| Crystal | Space group | Case | Theory | Remark | Result |
|---|---|---|---|---|---|
| α-cristobalite SiO2(101) with 4.9 single Si-OH groups per nm² | - | reaction In-O-H* + Hf(NMe2)4 → In-O-Hf(NMe2)3* + HNMe2 (next cycle's ligand exchange; following O-H* + InMe3 → O-InMe2* + CH4 and then O-InMe2* + H2O → O-InMe(OH)* + CH4 and then O-InMe(OH)* + H2O → O-In(OH)2* + CH4; the grafted In is bonded to one O and one OH of the surface), periodic surface cell, 1.63 nm² | ωB97M-V//r²SCAN+rVV10 | not checked against measurements | adsorption energy before reaction (negative if bound) -2.36 eV; energy change on going from the separated reactants to the separated products -1.40 eV; E_rxn at the most stable site found (separated products vs. separated reactants) -1.70 eV; E_rxn with the gaseous product still adsorbed, relative to the separated reactants -2.90 eV; energy required to desorb the gaseous product 1.50 eV |
| fluorinated α-Al2O3(0001), θ(F) = 15.3 nm⁻² | - | reaction Al* + 3 F* + en(g) → Al vacancy + AlF3(en)(g) (en = ethylenediamine) at a top Al atom (originally bonded to 3 O and 3 F), 1.37 nm^2 surface supercell | RPBE//r²SCAN+rVV10 | not checked against measurements | total reaction energy per atom removed 0.91 eV |
| Mo((CH3)3CN)(N(CH3)2) adsorbed on Mo(111) | - | - | rev-vdW-DF2 | this method missed its lab check | ΔE_form (ref. Mo(s), CH4(g), NH3(g), H2(g)) 1.46 eV |
| bare Ir(111) | - | surface Ir atom (bonded to 9 Ir, and to Si of the adsorbate; 0.1 Å above the adsorbate-free surface's top heavy atom) beside reacted SiMe3Cl (split into C3H9Si (on Ir) and Cl (on Ir)), coverage 0.98 per nm² | PBEsol ΔSCF on r²SCAN+rVV10 geometries | its lab check passed, but had no case like this; other products may be lower | Ir 4f7/2 core-level binding energy relative to EF (calibrated against one experimental peak) 60.37 eV; Ir 4f7/2 relative binding energy (substrate line set to zero) -0.44 eV |
| (5 1 2)//(1 -1 -10) asymmetric boundary (80°) in Os2Al3-structured Ru2Al3 | - | - | r²SCAN | - | maximum interstitial hole radius, hole centre to nearest atom centre 2.24 Å |
| 2H-MoSe2:V (P63/mmc, [V] = 5.0×10²⁰ cm⁻³, 3.12% of Mo sites) | - | layered bulk, neutral dopants in a periodic supercell, undoped r2SCAN+rVV10 lattice parameters, without SOC | r²SCAN on r²SCAN+rVV10 geometries | the same calculation in HSE06 missed its lab check | calculated bandgap shift of the undoped host with the same number of holes and a uniform compensating background 0.007 eV |
| wurtzite Al0.75Sc0.25N with Mg on 6.25% of the cation sites and compensating vacancies on 2.08% of the N sites | - | zero pressure, single Al33Sc12Mg3N47 SQS realization, lowest switching path found with all atoms free to move independently, 48 f.u. | HSE06 on r²SCAN+rVV10 geometries | - | calculated bandgap energy (at the transition state) 2.0 eV |
| one Hf atom filling a monovacancy 3.1 Å beneath the W(100) surface | - | - | BEEF-vdW on rescaled rev-vdW-DF2 geometries | the same calculation in rev-vdW-DF2 missed its lab check on pure metals | substitution energy of Hf for W relative to bulk Hf and bulk W -0.16 eV; seg. energy (ref. like site at depth 4.6 Å, negative favors this site) -0.37 eV |
| Si(111), with one H on each top Si atom | - | etch step (*Si)SiHF2 → *SiH + SiF2(g) (SiF2 leaving), 1.15 nm² cell | RPBE//r²SCAN+rVV10 | not checked against measurements | reaction energy excluding product desorption 1.27 eV |
| cubic LiAl | Fd-3m | V_Al | RPBE | not checked against measurements; its lowest form is Li vacancy plus Li on Al's site | pair binding energy (positive if bound) for Li vacancy and Li on Al's site -0.07 eV |
| clean (010) face of orthorhombic NiSi (Pnma, shortest axis b) | - | surface Si atom (bonded to 6 Ni, and to Ti of the adsorbate; 1.4 Å below the adsorbate-free surface's top heavy atom) beside reacted TiCl4 (split into Cl3Ti (on Ni and Si) and Cl (on Si)), surface concentration Γ = 0.89 nm⁻² | r²SCAN ΔSCF on r²SCAN+rVV10 geometries | its lab check passed, but had no case like this; the thin slab distorts; the surface is metastable, as it has a lower form; other products may be lower | Si 2p3/2 core-level binding energy relative to EF (calibrated against one experimental peak) 99.32 eV; Si 2p3/2 relative binding energy (substrate line set to zero) -0.25 eV; Si 2p3/2 CLS in the initial-state approximation, relative to the substrate peak -0.24 eV; Si 2p3/2 core-level shift from the substrate line (final-state part only) -0.01 eV |
| bare m-HfO2(-111) surface | - | etch step *Hf + *OH + HF(g) → *Hf-F + H2O(g) (HF turning OH into H2O; once the site has reacted with 1 HF), 1.31 nm^2 surface supercell | RPBE//r²SCAN+rVV10 | not checked against measurements; no saddle was found; the barrier from the intact adsorbed state is unknown | overall barrier including desorption (largest rise from any state to a later one) 0.20 eV |